First-principles data

Bi3SbP4S4 (P1) / vdW-DF-cx / direction-averaged hole mass mh (harmonic mean) 0.379 m_e
Zn3HgSe4 (Cm) / GGA-PBEsol / direction-averaged hole mass mh (harmonic mean) 0.150 m_e / Voigt–Reuss–Hill shear modulus 23.09 GPa / E_VRH 61.42 GPa / ω_max(Γ) of the simulation cell 217.0 cm⁻¹ / energy relative to the composition-weighted average of ZnSe and HgSe in their P63mc forms 18.83 meV atom⁻¹ / Poisson's ratio νH in the Hill approximation 0.330
LaCuHf2N4 (Cmcm) / r²SCAN / direction-averaged hole mass mh (harmonic mean) 0.610 m_e / Voigt–Reuss–Hill shear modulus 119.8 GPa / E_VRH 300.7 GPa / Poisson's ratio νH in the Hill approximation 0.255 / longitudinal wave speed cL in a polycrystal 6.011 km s⁻¹ / vt (polycrystal) 3.447 km s⁻¹
Zr2Pt2GaBi (I-42d) / LDA / direction-averaged hole mass mh (harmonic mean) 0.495 m_e